LDA on r²SCAN+rVV10 geometries predicts that an isolated slab with 6 metal-atom layers built from bulk P21/c Hf₀.₅Zr₀.₅O₂ in the (001) orientation (Hf and Zr in alternate planes, 2×1 cell, bare, doped with 1 N for O and 1 F for O per 53 Å² cell, dopants in the second cation layer at the face with the lower vacuum level before doping) (remark: the same calculation in r2SCAN+rVV10 missed its lab check) has a segregation energy from the film's middle (negative if favorable) of 0.019 eV per N.
r²SCAN+rVV10 predicts that an isolated slab with 6 metal-atom layers built from bulk P21/c HfO₂ in the (111) orientation (bare, doped with 2 N for O and 1 O vacancy per 49 Å² cell, dopants in the second cation layer) (remark: this method missed its lab check; includes a lasting rearrangement of the host; includes a move of the O vacancy to the surface) has a segregation energy from the film's middle (negative if favorable) of -0.389 eV per N.